Simulation summary

LaOS (I4/mmm)
functional: r2SCAN shifted to the HSE06 gap
direct absorption edge (α = 1 μm⁻¹): 3.65 eV
calculated absorption edge offset above Eg: 0.61 eV
direct absorption edge (α = 10 μm⁻¹): 4.36 eV
direct optical absorption coefficient α at λ = 589 nm: 0.00 per μm
η_max of an ideal 0.5 μm thick solar cell (direct transitions only): 1.9 %